Simulation summary

Q: What does r2SCAN meta-GGA give for interstitial H in amorphous In-Ga-Zn oxide (In:Ga:Zn = 2:2:1) (168-atom sample no. 1, Fermi level at the conduction band minimum, against ½H2) (remark: a learned potential made the glass; not checked against measurements)?
A: The formation energy of the most favorable site in the +1 charge state is -1.22 eV and the formation energy at the most stable site in charge state -1 (hydride only at charge -1) is 0.99 eV.

Task: estimate the PBEsol on r2SCAN+rVV10 geometries result for a rutile TiO$_2$ supercell of 16 formula units containing 1 oxygen vacancy and 2 N substituting for O (lowest arrangement found, stress-free, space group Cm, the ideal rutile cell's axes a ≤ b) (remark: not checked against measurements).
Answer: a-axis Born effective charge averaged over the Ti atoms 5.82 e, ⟨Z*$_{bb}$⟩ of Ti 5.82 e, ⟨Z*$_{cc}$⟩ of Ti 7.17 e, a-axis Born effective charge averaged over the O atoms -2.99 e, ⟨Z*$_{bb}$⟩ of O -2.99 e and ⟨Z*$_{cc}$⟩ of O -3.67 e

Task: estimate the PBEsol at r2SCAN's lattice result for the nitrogen–sodium complex (N$_\text{O}$–Na$_\text{i}$) in low quartz (silica) (charge +1, C1 symmetry).
Answer: ⟨d(N–Si)⟩ over 2 Si neighbors of the defect N 1.721 Å

Task: estimate the r2SCAN meta-GGA result for polar orthorhombic Hf$_{0.5}$Zr$_{0.5}$O$_2$ (space group 29) with a cation-site Ti fraction of 6.25% (clamped to the polar phase's (111) plane at +1% biaxial strain, in its own lowest orientation, one quasi-random Hf15Zr15Ti2O64 cell) (remark: not checked against measurements).
Answer: min(a$_{pc}$, b$_{pc}$, c$_{pc}$) 5.047 Å, intermediate pseudocubic lattice parameter 5.078 Å and longest pseudocubic lattice constant 5.299 Å

Q: What does r2SCAN meta-GGA give for an O vacancy holding one H (charge +1) in amorphous ternary oxide containing indium and zinc in a mole ratio of 1 to 5 (remark: not checked against measurements; a learned potential made the glass; without the cell's charged background, about 0.2 eV higher per unit of positive charge; with the core hole its sign may differ; some sites include a lasting rearrangement of the glass)?
A: The initial-state O 1s BE shift (avg. over O within 4 Å of the defect vs. same atoms without it, avg. of 6 sites) is 0.01 eV, the minimum over 6 defect sites of the mean initial-state O 1s core-level binding-energy shift of O atoms within 4 Å of the defect, relative to the same atoms without the defect is -0.21 eV and the initial-state O 1s ⟨E$_B$(with defect) − E$_B$(without defect)⟩ over the same O atoms within 4 Å of the defect (maximum of 6 sites) is 0.18 eV.

Task: estimate the detailed balance with unit sticking on rev-vdW-DF2 result for MoI$_4$(ads) on Mo(321) (remark: this method missed its lab check on binding energies; some starts fell apart, so it may be short-lived).
Answer: log10 of the desorption rate constant in s⁻¹ at 200 °C -54.2, log10 of the desorption rate constant in s⁻¹ at 300 °C -41.6 and log10 of the desorption rate constant in s⁻¹ at 400 °C -32.7

Task: estimate the LAK + Landauer transport result for Mo at the Σ7 (21-30)[0001] symmetric tilt grain boundary in hcp Ru (substituting for Ru, 1.64 solute atoms per nm²) (remark: the same calculation in r2SCAN missed its lab check on pure metals' clean boundaries; may not be converged).
Answer: change in specific resistance relative to the clean grain boundary 0.037 fΩ m², resistance-area product 0.616 fΩ m², mean electron reflection probability 47.5 % and Landauer conductance divided by cross-sectional area 0.7714 ×10¹⁵ S/m²

Task: estimate the r2SCAN + T-matrix and Boltzmann transport result for an arsenic-for-oxygen substitution in alpha-alumina (R$\bar{3}$c) (charge -1, no free-carrier scattering, 1e20 defects/cm³, averaged over directions) (remark: this method missed its lab check on dopants that give free carriers).
Answer: lattice thermal conductivity κ$_L$ at 300 K in the mass-only approximation for defect scattering 32.9 W/m-K

Q: What does DFT-LDA give for wurtzite AlN with Sr on 12.5% of the cation sites and Ti on 12.5% of the cation sites (stress-free, one quasi-random Al36Sr6Ti6N48 cell) (remark: the same calculation in r2SCAN+rVV10 missed its lab check)?
A: The electromechanical coupling coefficient k_t² is 6.5 %.

Q: What does rev-vdW-DF2 give for the reaction cyclo[CCCHCHCH]* → cyclo[CCCCHCH]* + H* on Al-terminated RuAl(100) (remark: this method missed its lab check)?
A: The E$_a$ from the adsorbed reactant is 2.23 eV.

Task: estimate the r2SCAN meta-GGA result for O vacancy in the vicinity of the a-InGaZn$_4$O$_7$/a-HfO$_2$ interface (5.1 Å into the amorphous InGaZn4O7 from interface 2, at a site bonded to 2 Ga + 2 Zn, Fermi level at the VBM of amorphous InGaZn4O7, against O2 molecules) (remark: one site in one model; not checked against measurements).
Answer: formation energy of the 0 charge state 4.34 eV

Task: estimate the transition-state theory on rev-vdW-DF2//r2SCAN+rVV10 result for the etch step (*Si)2(*SiCl)SiCl + H2O(g) + H2O(g) → (*Si)2(*SiCl)Si(OH) + HCl(g) + H2O(g) (H2O replacing Cl, with a second H2O as the proton's relay) on (2×1)-reconstructed Si(100) surface with each dimer atom capped by a single Cl (1.18 nm² cell) (remark: r2SCAN+rVV10 missed its lab check on barriers; the products lie above the transition state).
Answer: log base 10 of the per-second reaction rate constant of the adsorbed species at 25 °C 9.1, log base 10 of the per-second reaction rate constant of the adsorbed species at 250 °C 10.4 and log base 10 of the per-second reaction rate constant of the adsorbed species at 600 °C 11.2